First-principles data

PBE0-D3(BJ) gives gaseous AsMe2(SMe) a r(As-C) between the central atom and the ligand of 1.964 Å, a r(As-S) between the central atom and the ligand of 2.239 Å, an IAO net atomic charge on the central arsenic atom of 0.52 e and a net atomic charge of the central arsenic atom by Bader partitioning of 0.89 e. ωB97X-D3(BJ) gives gaseous AsEt⁺ (doublet, cation of: ethylarsenic) a distance from central As to ligand C of 1.868 Å. ωB97X-D3(BJ) predicts that gaseous AsMe2⁻ (singlet, anion of: dimethylarsenic) has a distance from central As to ligand C of 2.003 Å and a carbon–arsenic–carbon angle of 93 deg. PBE0-D3(BJ) predicts that gaseous As(vinyl)3 has a r(As-C) between the central atom and the ligand of 1.943 Å, an IAO net atomic charge on the central arsenic atom of 0.57 e and a net atomic charge of the central arsenic atom by Bader partitioning of 0.98 e.